{"formula": "AlCo5Si4", "sg": "P4/mmm, tetragonal", "xc": "OFR2", "remark": "doubtful", "spin polarisation near the Fermi level [%]": -35.36}
{"formula": "Ti5Co4Al", "sg": "P4/mmm", "case": "-3% biaxial strain in the (110) plane", "xc": "AM05", "spin polarisation near the Fermi level [%]": -0.17, "largest spin moment on one atom [μB]": 0.485}
{"formula": "BiZrEr", "sg": "P4/nmm, tetragonal", "xc": "HSE06 hybrid DFT", "spin polarisation near the Fermi level [%]": -81.68, "largest spin moment on one atom [μB]": 2.213}
{"formula": "LuVF6", "sg": "Fm-3m", "xc": "AM05", "spin polarisation near the Fermi level [%]": 100, "largest spin moment on one atom [μB]": 1.856}
{"formula": "ReMoS4", "sg": "P-6m2, hexagonal", "xc": "rev-vdW-DF2", "spin polarisation near the Fermi level [%]": 12.73, "largest spin moment on one atom [μB]": 0.326}
{"formula": "LaSm3N4", "sg": "Pm-3m", "case": "-3.6% uniaxial strain along [110]", "xc": "r2SCAN meta-GGA", "spin polarisation near the Fermi level [%]": 99.05, "largest spin moment on one atom [μB]": 5.056, "energy relative to the unstrained cell [meV/atom]": 14.53, "uniaxial stress, positive in tension [GPa]": -7.794}
{"formula": "SrCu2AsF8", "sg": "P-1", "xc": "TM", "spin polarisation near the Fermi level [%]": -99.90, "largest spin moment on one atom [μB]": 0.420}
{"formula": "GaMo4Te4Se4", "sg": "F-43m, cubic", "xc": "DFT (PBEsol)", "remark": "doubtful: the smearing may have much effect on the result", "spin polarisation near the Fermi level [%]": -5.60, "largest spin moment on one atom [μB]": 0.141}
{"formula": "BiCeTe", "sg": "P4/nmm, tetragonal", "case": "-3% (100) biaxial strain", "xc": "DFT (PBEsol)", "spin polarisation near the Fermi level [%]": 86.71, "largest spin moment on one atom [μB]": 0.674, "energy relative to the unstrained cell [meV/atom]": 14.86, "mean in-plane stress, positive in tension [GPa]": -2.790}
{"formula": "FeMo3", "sg": "Pm-3n, cubic", "case": "in the V3Fe lattice", "xc": "HSE06 hybrid DFT", "spin polarisation near the Fermi level [%]": 1.07, "shear modulus (Hill average) [GPa]": 183.0, "Young's modulus (Hill average) [GPa]": 492.2, "elastic constant C11 [GPa]": 997.8, "elastic constant C12 [GPa]": 292.6, "elastic constant C44 [GPa]": 114.2}
{"formula": "distrontium iridium tetroxide", "sg": "I4/mmm, tetragonal", "xc": "HSE06 hybrid DFT", "spin polarisation near the Fermi level [%]": -100, "elastic constant C13 [GPa]": 76.29, "elastic constant C33 [GPa]": 252.1, "elastic constant C44 [GPa]": 63.34, "largest spin moment on one atom [μB]": 0.550, "lab value": "Sr2IrO4 (I41/acd): ordered moment = 0.3 μB (for Ir)"}
{"formula": "Co3W", "sg": "P4/mmm, tetragonal", "xc": "DFT (PBEsol)", "spin polarisation near the Fermi level [%]": -40.08, "largest spin moment on one atom [μB]": 1.778}
{"formula": "FeCaO2", "sg": "P4/mmm, tetragonal", "case": "4 GPa", "xc": "r2SCAN meta-GGA", "spin polarisation near the Fermi level [%]": -65.07, "largest spin moment on one atom [μB]": 3.290}
{"formula": "Ni7Ta", "sg": "Fm-3m, cubic", "case": "ε_[110] = +1.5%, uniaxial", "xc": "DFT (PBEsol)", "remark": "doubtful", "spin polarisation near the Fermi level [%]": -20.42, "largest spin moment on one atom [μB]": 0.273}
{"formula": "Fe2SrBaO6", "sg": "P4/mmm, tetragonal", "case": "sheared by +4.5% between the [001] and [100] axes", "xc": "OFR2", "remark": "doubtful", "spin polarisation near the Fermi level [%]": -19.96}
{"formula": "ScCuRbF6", "sg": "P312, trigonal", "case": "in the RbCuAlF6 lattice", "xc": "rSCAN", "spin polarisation near the Fermi level [%]": -100, "largest spin moment on one atom [μB]": 0.778}
{"formula": "gadolinium ditelluride", "sg": "P4/nmm, tetragonal", "case": "+2% [001] uniaxial strain, lateral dimensions fixed", "xc": "mBEEF", "spin polarisation near the Fermi level [%]": -16.19, "largest spin moment on one atom [μB]": 6.842}
{"formula": "Ba2LuRuO6", "sg": "P4/mmm", "case": "on the lattice of Sr2LuRuO6", "xc": "r2SCAN meta-GGA", "remark": "doubtful", "spin polarisation near the Fermi level [%]": 13.55}
{"formula": "Co3CrLa2P4", "sg": "P-4m2, tetragonal", "xc": "optB88-vdW", "spin polarisation near the Fermi level [%]": 15.32, "largest spin moment on one atom [μB]": 2.458}
{"formula": "Fe7Ti2", "sg": "Fmmm, orthorhombic", "xc": "DFT (PBEsol)", "spin polarisation near the Fermi level [%]": 4.34}
{"formula": "Ga2Mn2Y", "sg": "P4/nmm, tetragonal", "xc": "DFT (PBEsol)", "spin polarisation near the Fermi level [%]": -26.39, "largest spin moment on one atom [μB]": 3.052}
{"formula": "VWNb2S8", "sg": "Pmm2, orthorhombic", "xc": "r2SCAN+D3(BJ)-ATM", "remark": "doubtful", "spin polarisation near the Fermi level [%]": -28.07}
{"formula": "Cu2Ag2O3", "sg": "I4_1/amd, tetragonal", "case": "6 GPa", "xc": "DFT (PBEsol)", "spin polarisation near the Fermi level [%]": 5.89}
{"formula": "PtCo4Fe5", "sg": "P4/mmm, tetragonal", "xc": "DFT (PBEsol)", "spin polarisation near the Fermi level [%]": -59.13, "largest spin moment on one atom [μB]": 2.797}